| Formula | Case | Method | Remark | Adsorption energy before reaction (negative if bound) [eV] | Reaction energy (from the separated reactants to the separated products) [eV] | Reaction energy (from the separated reactants to the adsorbed products, before desorption) [eV] | Desorption energy of the gaseous product [eV] |
|---|---|---|---|---|---|---|---|
| Si(100)-(2×1), with one F on each dimer atom | etch step (*Si)2(*SiF)Si• + XeF2(g) → (*Si)2(*SiF)SiF + XeF(g) (the dangling bond taking F from XeF2), 1.18 nm² cell | r2SCAN+rVV10 | not checked against measurements | -0.59 | -3.17 | -3.30 | 0.13 |